According to GGA-PBEsol, Cd5ZnS4Se2 in Pmm2 has a hole mass (harmonic mean over directions) of 0.236 m_e.
According to GGA-PBEsol, In3AsS3 in Cm (remark: doubtful: the gap is so narrow that the bands may be inverted) has a hole mass (harmonic mean over directions) of 0.637 m_e.
At the SCAN+rVV10 level, calcium mercury iodide (Ca2HgI4) in R-3m shows a hole mass (harmonic mean over directions) of 0.728 m_e.
According to r²SCAN, CuBiSF2 in Cmcm has a hole mass (harmonic mean over directions) of 0.795 m_e.
At the N12 level, ordered Ca2Al1.5Ga0.5O5 in Cm (remark: doubtful) shows a hole mass (harmonic mean over directions) of 1.349 m_e.
At the r2SCAN+D3(BJ) level, a 2D sheet of hafnium tin platinum selenide (HfSnPtSe6) in R3 (1L) shows a hole mass (harmonic mean over directions) of 0.354 m_e.
According to GGA-PBEsol, Mg2ZnCd3Se4Te2 in Cm has a hole mass (harmonic mean over directions) of 0.282 m_e and an energy of mixing from MgZn2Se2Te and MgCd2Se2Te in the Cmc21 structure of -0.823 meV/atom.
At the rev-vdW-DF2 level, a 2D sheet of ZrSnSSe3 in Pm (2-layer slab) shows a hole mass (harmonic mean over directions) of 0.285 m_e.
At the DFT-LDA level, HfP2O6F2 in P-3m1 (remark: doubtful) shows a hole mass (harmonic mean over directions) of 2.171 m_e.
At the r²SCAN level, Mg2Sn2GeO8 in C2/m shows a hole mass (harmonic mean over directions) of 2.787 m_e.
At the r²SCAN level, beryllium zinc cadmium telluride (BeZnCd4Te6) in Cm shows a hole mass (harmonic mean over directions) of 0.282 m_e and an energy of mixing from BeCd2Te3 and ZnCd2Te3 in the Cmc21 structure of 1.895 meV/atom.
According to r2SCAN+D3(BJ), a 2D sheet of gallium sulfide (Ga2S3) in Cmc2_1 (1L) has a hole mass (harmonic mean over directions) of 0.614 m_e.